First-principles data

Mg3Ag12Cd3Al2 (space group R-3m) | DFT-r2SCAN | average interband ε_2 from 800 to 2500 nm: 16.4 | mean absorption cross section per unit volume of a small sphere in water at wavelengths from 700 to 1350 nm: 1.2 μm² per μm³ | mean absorption cross section per unit volume of a small sphere in water at wavelengths from 400 to 700 nm: 20.4 μm² per μm³